First-principles data

tetragonal Al8Fe4Sr in I4/mmm was studied in r2SCAN, where its calculated energy band gap equals 0.00 eV.

Within HSE06, monoclinic As4Ca5P4 in C2/m is found to have a calculated energy band gap of 1.68 eV.

Within HSE06, Ag2BiScS4 in P2/m is found to have a calculated energy band gap of 1.49 eV.

Within HSE06, Rb2Cd2PoO6 in C2/m is found to have a calculated energy band gap of 2.45 eV.

monoclinic Ag2Al in Cm was studied in r2SCAN, where its calculated energy band gap equals 0.00 eV.

WMo3 in Pm-3n was studied in r2SCAN, where its calculated energy band gap equals 0.00 eV.

Within r2SCAN, orthorhombic NNa5O4Os in Cmcm is found to have a calculated energy band gap of 1.22 eV.

orthorhombic ClLuS in Pmmn was studied in HSE06, where its calculated energy band gap equals 3.86 eV.